Simulation summary

Crystal, Space group, Method, Result
Ca2InGa, P4/mmm, r²SCAN, mean Bader charge (Ca) 1.30 e; mean Bader charge (In) -1.22 e; mean Bader charge (Ga) -1.38 e
C₉H₁₅GdO₁₂, "Cc, no. 9", r2SCAN+rVV10, gap slope with pressure -81.1 meV/GPa; calculated gap slope with log volume 2.90 eV; calculated least direct gap slope with log volume 3.01 eV; log moment slope with log volume 0.00; hydrostatic bulk modulus 35.7 GPa
Ca₃MnBr₂Cl₆, "C2/m, no. 12", r2SCAN+U+rVV10, energy above hull 48 meV/atom; density 2.78 g/cm³
SrNi₂TeO₆, "R3, no. 146", r2SCAN+U, energy of formation -1.67 eV per atom
CuGaS₂, "Pmn2₁, no. 31", r²SCAN, elastic constant (C11) 129 GPa; elastic constant (C12) 36.8 GPa; elastic constant (C13) 65.6 GPa; elastic constant (C22) 137 GPa; elastic constant (C23) 62.3 GPa; elastic constant (C33) 107 GPa
Li₂InVF₆, "P1, no. 1", r2SCAN+U, Curie temperature 0.18 K; mean field temperature 0.29 K; Curie Weiss temperature 0.29 K; magnon bandwidth 0.18 meV; spin wave stiffness 0.21 meV Å²; exchange stiffness 0.00 pJ/m
NiTi₂O₂(PO₄)₂, "P2₁/c, no. 14", r2SCAN+U shifted to the HSE06 gap, onset of direct absorption at 1 per μm 4.71 eV; calculated onset above band gap 0.16 eV; onset of direct absorption at 10 per μm 5.03 eV; direct absorption at 589 nm 0.00 per μm; efficiency of an ideal solar cell 0.5 μm thick by direct absorption 0.0 %
Li₂Ca₂Si₅O₁₃, "P1̄, no. 2", r2SCAN shifted to the HSE06 gap, onset of direct absorption at 1 per μm 7.40 eV; calculated onset above band gap 0.69 eV; onset of direct absorption at 10 per μm 8.48 eV; direct absorption at 589 nm 0.00 per μm; efficiency of an ideal solar cell 0.5 μm thick by direct absorption 0.0 %
Sr2AuGe2Si, Fmmm, r²SCAN, elastic constant (C44) 31.9 GPa; elastic constant (C55) 62.1 GPa; elastic constant (C66) 34.2 GPa
MoSeS, "P6̄m2, no. 187", r2SCAN+rVV10, elastic constant (C11) 209 GPa; elastic constant (C12) 52.5 GPa; elastic constant (C13) 10.9 GPa; elastic constant (C33) 48.7 GPa; elastic constant (C44) 15.6 GPa
La₂CF, "R3̄m, no. 166", r²SCAN, "electrons per atom (filled shells, F 2p) 5.5; band centre from the Fermi level (filled shells, F 2p) -7.82 eV"
LaRu3Si7, R-3c, r²SCAN, reflectance (450 nm) 47 %; reflectance (550 nm) 45 %; reflectance (633 nm) 44 %; reflectance (650 nm) 43 %
La₂Co₂Cu, "Immm, no. 71", r²SCAN, plasma frequency 2.59 eV; rms Fermi velocity 3.04 ×10⁵ m/s; resistivity times mean free path 23.9 ×10⁻¹⁶ Ω m²; lowest plasma frequency 2.15 eV; highest plasma frequency 3.12 eV; resistivity times mean free path along best axis 15.9 ×10⁻¹⁶ Ω m²
La₂MnRh₄Sb₃, "P4̄m2, no. 115", r²SCAN, field gradient Vzz (La) 2.07 ×10²¹ V/m²; field gradient's asymmetry (La) 0.70; quadrupole coupling size (La) 10.3 MHz; highest NQR line (La) 2.09 MHz; field gradient Vzz (Mn) 3.22 ×10²¹ V/m²; field gradient's asymmetry (Mn) 0.08
Ba2FePdO6, Fm-3m, r2SCAN+U, log moment slope with log volume 0.14; hydrostatic bulk modulus 153 GPa
YTaRu2, Fm-3m, r²SCAN, states at Fermi level with spin-orbit coupling 0.14 per eV per atom; cohesive energy with spin-orbit coupling 6.32 eV/atom
Pt₂Cu₅Au₂, "C2/m, no. 12", r²SCAN, elastic constant (C44) 63.8 GPa; elastic constant (C55) 71.0 GPa; elastic constant (C66) 79.2 GPa; elastic constant (C15) 3.6 GPa; elastic constant (C25) 2.7 GPa; elastic constant (C35) -0.2 GPa
FeNiRh₂, "I4̄m2, no. 119", r²SCAN, unscreened plasma energy of free electrons 4.40 eV; least unscreened plasma energy over polarisations 4.21 eV; plasmonic quality −ε1/ε2 at 633 nm 0.38; sunlight absorbed by an opaque piece 31 %; daylight through a 10 nm film 11 %; width of hyperbolic range 0.00 eV
Ni2AuSn4, R-3m, r²SCAN, interband ε2 (0.5 eV) 64; interband ε2 (0.75 eV) 33; interband ε2 (1 eV) 26; interband ε2 (1.25 eV) 28; interband ε2 (1.5 eV) 27; interband ε2 (2 eV) 24
Hf₂VIr₃, "R3̄m, no. 166", r²SCAN, interband ε2 (3 eV) 21; interband ε2 (5 eV) 11
PaI₃Br, "C2/m, no. 12", r2SCAN+rVV10, electron density of states mass 12 m_e; effective density of conduction states at 300 K 1e+21 per cm³; distance to the next conduction band of its spin 0.00 eV; hole density of states mass 29 m_e; effective density of valence states at 300 K 3.9e+21 per cm³; distance to the next valence band of its spin 0.00 eV
Ba₃CaLa₂Cu₆O₁₃, "Cm, no. 8", HSE, calculated least direct gap 2.20 eV
CaYCuSe₃, "P2₁/m, no. 11", r²SCAN, bulk modulus 53 GPa
Rb₂CdPu₃O₁₂, "P1̄, no. 2", r2SCAN+U, energy above hull 79 meV/atom; density 6.15 g/cm³